1T-TiS2, H in an interstitial position (H(i)) by the study of a defect (r2SCAN+rVV10, against HSE06's band edges) => mid-gap defect formation energy in the most favourable chemical-potential limit 0.78 eV
Pb2TeO5 [C2/c, No. 15] by r²SCAN => separation between the self-trapped electron level and the bottom of the conduction band 1.58 eV, EST (electron) 0.43 eV, small electron polaron binding energy on a metal or metalloid site 0.43 eV
In2AsS [P4/mmm, No. 123] by r2SCAN+rVV10 => shear modulus G 42 GPa, Young's modulus E 107 GPa
Ga2ZnGeN4 [Pmn21, No. 31], elements: metals by r²SCAN => minimum anti-site pair energy 0.45 eV
Cu9Mn3Pr2As7 [P-6, No. 174], (10-10) slab, slab: large by RPBE => RPBE ΔE_ads(*H) -0.51 eV, RPBE ΔE_ads(*S) -1.96 eV, hydrogen adsorption energy minus sulfur adsorption energy calculated with the RPBE functional 1.45 eV
Mg6Cu2In [Immm] by DFT-LDA => calculated density 3.82 g/cm3, energy relative to competing phases 23 meV/atom, density of states at the Fermi level 0.32 per eV per atom
PdTe4 [Pmna, No. 53] by rev-vdW-DF2 => formation energy from the elements -0.14 eV atom⁻¹
Pd5TcSc6 [Cmmm, No. 65] by r²SCAN => mean atomic volume 17.6 Å³ per atom